First-principles data

Crystal & Symmetry & System & Theory & Remark & Result \\
\hline
AlPt$_2$ & P6$_3$/mmc, #194 & - & HSE06 hybrid DFT & - & D(E) averaged from about 0.2 eV below to about 0.2 eV above E$_F$ 0.206 states/eV per atom \\
Cu$_2$Ni$_2$Co$_3$ & C2/m, #12 & - & r2SCAN meta-GGA & - & mean atomic volume 10.9 Å^3/atom \\
Ga$_7$NAs$_6$ & R3m, #160 & - & r2SCAN meta-GGA & - & ΔH$_f$ -0.33 eV atom⁻¹ \\
ZnV2Se4 & C2/m & - & PBEsol+DMFT & - & maximum dynamically screened moment of a d shell in the paramagnetic state 0.899 Bohr magnetons; largest instantaneous d-shell magnetic moment 2.037 Bohr magnetons; quasiparticle mass renormalisation 1.991 \\
UMn2 & Imma & - & DFT (PBEsol) & - & D(E) averaged from about 0.2 eV below to about 0.2 eV above E$_F$ 1.594 states/eV per atom \\
Al4CO4 & Cmc21 & +1% uniaxial strain along [001] & r2SCAN meta-GGA & doubtful & reciprocal of the direction-averaged inverse hole effective mass 5.320 m_0 \\
Sn$_4$In$_2$CuAu & P3m1, #156 & - & DFT-LDA & doubtful: it includes the strain energy of another functional's geometry & ΔH$_f$ 0.03 eV atom⁻¹ \\
BiSn$_2$AgNi$_3$ & Cm, #8 & - & DFT (PBEsol) & - & D(E) averaged from about 0.2 eV below to about 0.2 eV above E$_F$ 0.524 states/eV per atom \\
Ga6TeSSe & Cm & - & PET-OMat-S (machine-learned potential) & - & ΔH$_f$ -0.21 eV atom⁻¹ \\
W3MoSe8 & P-6m2 & - & SG4 & doubtful: it includes the strain energy of another functional's geometry & ΔH$_f$ -0.64 eV atom⁻¹ \\
NiCuMn$_2$Se$_4$ & P$\bar{4}$2m, #111 & - & DFT (PBEsol) & - & ρ 5.604 g/cc; mean nearest-neighbour (NN) spacing 2.384 Å; a-axis lattice constant 5.442 Å; c 5.482 Å; average of the 4 shortest interatomic distances from the Ni site 2.421 Å \\
AgC6F5 & Cmcm & +2.25% shear strain between [001] and [100] & GW (G₀W₀@r2SCAN) & - & theoretical E$_{gap}$ 5.00 eV \\
CuCoRhTa & F$\bar{4}$3m, #216 & - & DFT (PBEsol) & - & D(E) averaged from about 0.2 eV below to about 0.2 eV above E$_F$ 0.300 states/eV per atom; average band velocity magnitude at E$_F$ 4.136 10⁵ m/s; Hill shear modulus 52.35 GPa; Young's modulus E in the Hill approximation 146.7 GPa; C$_{11}$ 260.6 GPa; C$_{12}$ 238.7 GPa \\
CdCoFe$_{14}$ & Cmmm, #65 & -1.2% (001) biaxial strain & PET-OMat-S (machine-learned potential) & - & mean atomic volume 11.9 Å^3/atom \\
TiMo2S6 & Cm & -2% biaxial strain in the (100) plane & DFT-LDA & - & D(E) averaged from about 0.2 eV below to about 0.2 eV above E$_F$ 0.379 states/eV per atom \\
MoLiPO & Pmma, #51 & using the LiMnPO cell parameters & r2SCAN meta-GGA & - & D(E) averaged from about 0.4 eV below to about 0.4 eV above E$_F$ 0.572 states/eV per atom \\